First-principles data

At the DFT-r2SCAN level, Al₃As₂B₃N₄ (P3m1) shows a N(E) within ~0.4 eV of EF of 0.106 states/eV per atom. At the DFT-r2SCAN level, Co₇FeSnTa₃ (R3m) shows a N(E) within ~0.4 eV of EF of 1.059 states/eV per atom, a spin polarization near the Fermi level of -19.88 % and a maximum spin magnetic moment on a single atom of 2.295 Bohr magnetons. According to vdW-DF-cx, CdO₆Sn₃Zn₂ (Cmm2) has a N(E) within ~0.4 eV of EF of 0.152 states/eV per atom. According to DFT-HSE06, C₈Cr₃Hf₂Ta₃ (P2/m) (uniaxial strain ε = +3% along [001]) has a N(E) within ~0.4 eV of EF of 0.181 states/eV per atom, a spin polarization near the Fermi level of 30.56 % and a maximum spin magnetic moment on a single atom of 2.462 Bohr magnetons.